Calculated properties

With HSE12s+SOC, we obtain for a (10-10) slab of Ca2YGa6 (film thickness ca. 13 Å, Miller–Bravais indices {11-20} in the underlying hexagonal lattice) an average DOS within approximately ±0.2 eV of the Fermi level of 0.422 states/eV per atom.

Calculations on the point defect H_i[0] in Y2SnC (R-3m) (cell size N_atoms = 28) with r²SCAN yield a displacement d_max of the most displaced host atom of 0.116 angstrom.

With GGA-PBEsol, we obtain for a (100) film of Pd4Au4Bi (about 9 Å thick (on the ordered crystal's own axes)) a work function Φ of 4.79 eV.

Calculations on LaPdP (P63/mmc) with GGA-PBEsol (remark: doubtful) yield an average DOS within approximately ±0.4 eV of the Fermi level of 0.394 states/eV per atom.

With GGA-PBEsol, we obtain for MgNi2Al(110) (Fm-3m) (t_film = 10.3 Å) a work function Φ of 4.33 eV.

With DD-RSH-CAM, we obtain for the point defect Re_Sc in thortveitite-type scandium pyrosilicate (sublattice concentration 1/8) a calculated energy gap between occupied and unoccupied states of 4.462 eV, a total magnetic moment per cell of 2 Bohr magnetons and a largest on-site spin moment of 1.313 Bohr magnetons.

Calculations on a neutral C vacancy (site 3 of 3) in Hf3Ti2C5 (Immm) (30-atom cell, from the pure elements) with HSE (remark: doubtful: it includes the strain energy of another functional's geometry) yield an E_f of 0.25 eV.

Calculations on Sc5IrZn4(101) (P4/mmm) (t_film = 12.8 Å) with BEEF-vdW yield a work function Φ of 3.64 eV.

Calculations on a neutral Cr-on-Rh antisite (next to 4 Cr and 8 Rh) in Cr2Rh3 (I4/mmm) (25-atom cell, Cr-rich) with MS-PBEl (remark: doubtful: it includes the strain energy of another functional's geometry) yield an E_f of -0.54 eV.

Calculations on a (10-10) slab of Zr6VGa2 (≈13-Å-thick layer with the outermost Ga substituted by Al, indices in the ordered crystal's lattice basis) with HSE (remark: doubtful) yield a net spin moment of 0.14 Bohr magnetons per atom.

With HISS+SOC, we obtain for the (11-20) surface of MgCdSTe (R3m) (4.3 Å film) a CBM depth below vacuum of 3.00 eV.

With r2SCAN+rVV10, we obtain for Co3RhTe4Br4 (R3m) a volumetric mass density of 6.429 g/cm³, an avg. NN distance rNN of 2.516 angstrom, a cell parameter a of 7.265 angstrom, a cell length c of 18.81 angstrom, an average distance from Co to its 6 nearest neighbors of 2.516 angstrom and an average distance from Rh to its 6 nearest neighbors of 2.588 angstrom.